r2SCAN meta-GGA gives copper substituting for zinc in ordered Cd0.5Zn0.5S0.75Se0.25 in Fmm2 (10% Cu substitution) a lattice parameter a of 8.013 Å, a lattice parameter b of 8.066 Å, a cell parameter along the c axis of 11.39 Å, a ⟨d_NN⟩ (dopant site, 4-fold coordination) of 2.342 Å and a relative change in volume per atom of -0.433 %.
HISS+SOC predicts that the (110) AuLa3S6 surface in P-1 (slab thickness = 7.1 Å) has a computed band gap of 2.17 eV.